Calculated properties

CTe2 (space group Cmce), at 3 GPa by rVV10 → lowest optical phonon at the zone centre (negative if imaginary) 46.47 cm⁻¹
B₂Al₅P₇ (space group R3m, rhombohedral) by PET-OMAD-S (machine-learned potential) → lowest optical phonon at the zone centre (negative if imaginary) 58.66 cm⁻¹
ZrPo (space group P63/mmc), +1% uniaxial strain along [1-100] by PET-MAD-S 1.6 (machine-learned potential) → lowest optical phonon at the zone centre (negative if imaginary) 95.71 cm⁻¹
ordered SrS₀.₂₅Se₀.₇₅ (space group P4/mmm, tetragonal) by SevenNet-0 (machine-learned potential) → lowest optical phonon at the zone centre (negative if imaginary) 45.59 cm⁻¹
beta-indium(II) selenide (space group P6₃/mmc, hexagonal), +2% equibiaxial strain in (0001) by SevenNet-l3i5+D3(BJ) (machine-learned potential) → lowest optical phonon at the zone centre (negative if imaginary) 17.70 cm⁻¹
Cu6S5Se (space group C222) by PET-OMat-S (machine-learned potential) → lowest optical phonon at the zone centre (negative if imaginary) 72.64 cm⁻¹
intermetallic Mo₂Fe₃Co (space group P6₃/mmc, hexagonal) by MACE-MPA-0 (machine-learned potential) → lowest optical phonon at the zone centre (negative if imaginary) 92.18 cm⁻¹
intermetallic FePtNi₄ (space group C2/m, monoclinic) by MACE-MPA-0 (machine-learned potential) → lowest optical phonon at the zone centre (negative if imaginary) 126.1 cm⁻¹
C₂₀H₁₀N₂ (space group P1̄, triclinic), 3 GPa by r2SCAN+D3(BJ) → lowest optical phonon at the zone centre (negative if imaginary) 58.73 cm⁻¹
intermetallic W₄Ag (space group I4/m, tetragonal) by EAM (force field) → lowest optical phonon at the zone centre (negative if imaginary) 121.8 cm⁻¹
intermetallic Fe₃TlCd₂ (space group P4/mmm, tetragonal) by GGA-PBEsol → lowest optical phonon at the zone centre (negative if imaginary) 54.29 cm⁻¹
intermetallic MoFeIr₂ (space group P4/mmm, tetragonal) by GGA-PBEsol → lowest optical phonon at the zone centre (negative if imaginary) 101.0 cm⁻¹
Pt2Cu2Al (space group R-3m) by GGA-PBEsol → lowest optical phonon at the zone centre (negative if imaginary) 50.44 cm⁻¹
Fr3HF2 (space group P-3m1) by HSEsol → lowest optical phonon at the zone centre (negative if imaginary) 28.47 cm⁻¹
aluminum iron oxide AlFeO₃ (space group R3̄c, rhombohedral) by PET-OMat-S (machine-learned potential) → lowest optical phonon at the zone centre (negative if imaginary) -212.2 cm⁻¹
lanthanum yttrium tin antimonide La₂YSnSb (space group Pmc2₁, orthorhombic) by PET-MAD-S 1.6 (machine-learned potential) → lowest optical phonon at the zone centre (negative if imaginary) 52.08 cm⁻¹
barium strontium oxide BaSr₅O₆ (space group C2/m, monoclinic) by rigid-ion Morse (force field) → lowest optical phonon at the zone centre (negative if imaginary) 100.7 cm⁻¹
indium aluminum antimonide In₆AlSb₇ (space group R3, rhombohedral) by GGA-PBEsol → lowest optical phonon at the zone centre (negative if imaginary) 44.09 cm⁻¹
Na2AlBO4 (space group I-4) by SevenNet-l3i5 (machine-learned potential) → lowest optical phonon at the zone centre (negative if imaginary) 125.7 cm⁻¹
zirconium gold carbide Zr₂Au₂C (space group R3̄m, rhombohedral) by GGA-PBEsol → lowest optical phonon at the zone centre (negative if imaginary) 66.31 cm⁻¹
CaLa2O4 (space group Fd-3m) by SevenNet-0 (machine-learned potential) → lowest optical phonon at the zone centre (negative if imaginary) 48.09 cm⁻¹
NbWS3Se (space group P3m1) by rVV10 → lowest optical phonon at the zone centre (negative if imaginary) 14.22 cm⁻¹
ordered Ti₂CTe₀.₅Se₀.₅ (space group P6̄m2, hexagonal) by SevenNet-l3i5 (machine-learned potential) → lowest optical phonon at the zone centre (negative if imaginary) 71.96 cm⁻¹
Al2PAs (space group Pmn21) by GGA-PBEsol → lowest optical phonon at the zone centre (negative if imaginary) 63.52 cm⁻¹, mean electronic relative permittivity 8.992, long-wavelength refractive index (mean over directions) 2.999